First-principles data

Rb2SnBr3I3 (Fmm2) by PET-OMAD-S (machine-learned potential) -> cell volume per atom 37.9 Å³/atom
HfSiC2 (P3m1, no. 156), indium substituting for silicon (InSi) (site 3 of 3), on 1 of 9 sublattice sites by DFT-PBE (remark: doubtful: it includes the strain energy of another functional's geometry) -> energy of substitution 2.34 eV
Y3Ga2InN6 (Cm, no. 8) by DFT-PBEsol -> crystallographic density Dx 6.643 g/cm3, nearest-neighbor distance averaged over all atoms 2.185 Å, a 15.04 Å, length of lattice vector b 3.257 Å, cell parameter along the c axis 6.334 Å, angle β between the conventional lattice vectors a and c 102.8 degrees
SnGeSe2 (Pmc21, no. 26), two-dimensional crystal, 3-layer stack by rev-vdW-DF2 -> cleavage energy Ecl 0.52 J/m^2
B2 CoFe(110) (Pm-3m, no. 221), 10.0 Å slab by DFT-PBE -> average DOS within approximately ±0.2 eV of the Fermi level 0.656 states/eV per atom, spin polarization around the Fermi energy -45.03 %, maximum local spin moment 2.891 μB
GeSiO4(010) (Cmmm, no. 65), 12.3 Å slab by HSE06@PBE -> calculated direct gap Eg,dir 4.242 eV
C15 SrAl2 by DFT-PBEsol (remark: doubtful: the average over energy may be far from the value at the Fermi level itself, and can even change the other way) -> average DOS within approximately ±0.4 eV of the Fermi level 0.548 states/eV per atom
SnSeS (Imma, no. 74) by DFT-PBEsol -> cell volume per atom 24.8 Å³/atom